First-principles data

Formula	Space group	System	Method	Remark	Result
bare Pt(111)	-	ordered monolayer of the phosphonic acid C4H11O3P (R-PO(OH)2 → RPO3H* + ½ H2, R = butyl), 4.28 molecules per nm², 2 per cell	rev-vdW-DF2	not checked against measurements	reaction energy per molecule relative to the uncoated surface and gas-phase molecules (negative = favorable) -1.07 eV; reaction energy per unit area relative to the uncoated surface and gas-phase molecules (negative = favorable) -4.6 eV/nm²; work function of the bare surface 5.99 eV
Ga-Zn-O in the amorphous phase (Ga:Zn at. ratio 2:1)	-	O atom (bonded to 1 Ga and 2 Zn; 3.69 Å from the defect) at an O vacancy (charge +2; the missing O was bonded to 3 Ga; nearest metals Ga at 2.7 Å, Ga at 2.7 Å, Ga at 3.3 Å, Zn at 3.3 Å and Ga at 3.3 Å)	DFT (r2SCAN)	not checked against measurements; a learned potential made the glass; without the cell's charged background, about 0.2 eV higher per unit of positive charge; with the core hole its sign may differ	initial-state O 1s core-level binding energy shift relative to the O average in the defect-free film -0.61 eV; ΔEB(O 1s, initial state) with respect to the same site in the defect-free cell -0.13 eV
Ga-Zn-O in the amorphous phase (Ga:Zn at. ratio 5:1)	-	O atom (bonded to 3 Ga; 3.74 Å from the defect) at an O vacancy (charge +2; the missing O was bonded to 3 Ga; nearest metals Ga at 1.9 Å, Ga at 2.2 Å, Ga at 2.3 Å, Ga at 3.0 Å and Ga at 3.5 Å)	DFT (r2SCAN)	such values missed their lab check; a learned potential made the glass	C_Q (e²qQ/h) of ¹⁷O 3.56 MHz; EFG asymmetry parameter η 0.38
aluminum	#225	randomly distributed Ge_Al substitutional defects, 12.0 for every 100 atomic sites of the perfect crystal	LDA on PBEsol geometries	-	DOS at EF 0.41 states/(eV atom)
amorphous In-Zn oxide (In:Zn = 5:1)	-	Zn atom (bonded to 4 O at 1.92 to 2.05 Å), defect-free, quenched sample 4	DFT (r2SCAN)	such values missed their lab check; a learned potential made the glass	⁶⁷Zn quadrupole coupling constant (C_Q) 17.3 MHz; EFG asymmetry parameter η 0.48
titanium nitride	#225	(100) cleavage with W replacing Ti atoms at the fracture plane, W sheet, 2.79 per nm² or 1 per 4 primitive cells of the plane, charge-balanced cell, separation between atomic planes 2.12 Å apart, outermost atoms Ti and N on either side	DFT (r2SCAN)	not checked against measurements	change in relaxed ideal work of fracture per W atom (energy at the new surface minus that in the bulk, negative if embrittling) -0.15 eV; relative change in relaxed work of separation with respect to the pure crystal -2.2 %; relaxed cleavage energy (sum over both faces) 2.89 J m-2
a bilayer of HfSSe (Se-Hf-S from the bottom) on GaSe in AbbA BcA stacking	-	sites lettered from the bottom, anions in capitals, strained to a common lattice	r2SCAN+rVV10	not checked against measurements	valence-band maximum (VBM) energy referenced to the upper vacuum level, at a fraction 0.17 of the path from Γ to K -5.954 eV; fraction of the VBM state localized on layer 1 from the bottom 85 %; fraction of the VBM state localized on layer 2 from the bottom 15 %; CBM energy at the M point referenced to the top-surface vacuum level -4.937 eV; layer-projected weight of the conduction band minimum (CBM) on layer 1 from the bottom 0.00 %; layer-projected weight of the conduction band minimum (CBM) on layer 2 from the bottom 100 %
ZrSiO4	I41/amd	La on Zr's site next to La on Zr's site, charge +2, spin 2, about C2 symmetry	hybrid DFT (HSE06)	the defect's images may have set the spin's place	total spin-up minus spin-down population of the La atoms 0.02 electrons; total spin-up minus spin-down population of the O atoms 4.12 electrons; total spin-up minus spin-down population of the Si atoms -0.05 electrons; total spin-up minus spin-down population of the Zr atoms -0.08 electrons